Simulation summary

GGA-PBE run on hafnium zirconium nitride (Hf2ZrN2) (space group R3m, no. 160) finished: lattice parameter along the a axis = 3.237 angstrom, unit cell dimension c = 23.50 angstrom, D_calc = 11.12 g/cc, mean NN distance = 2.280 angstrom
DFT-LDA run on intermetallic Hf2AgIn (space group P4mm, no. 99) finished: D_calc = 12.30 g/cc, mean NN distance = 2.926 angstrom, lattice parameter along the a axis = 3.128 angstrom, unit cell dimension c = 7.998 angstrom, Hf-site bond length averaged over the 14 nearest neighbours = 3.193 angstrom